Computed values

formula  system  theory  remark  shortest bond length In-O [Å]  longest bond length In-O [Å]  bond length In-N (to the adsorbate) [Å]
bixbyite In2O3 exposing an adsorbate-free (111) plane  surface In atom (bonded to 5 O, and to N of the adsorbate; 0.7 Å below the adsorbate-free surface's top heavy atom; one of 2 alike) beside the adsorbed product of the step SiMe3(NMe2) → SiMe3* + NMe2*, coverage = 0.56/nm2  r2SCAN+rVV10  the product may have lower forms  2.15  2.40  2.36